Simulation summary

isolated Mg atom on 2×1-reconstructed Si(100) with each dimer atom capped by one Cl; GGA-PBEsol (remark: the same calculation in r2SCAN+rVV10 missed its lab check on metal adatoms; the adatom is metastable, as it's lower once it enters or rearranges the surface); atomic adsorption energy with respect to the isolated atom (negative means binding) -1.425 eV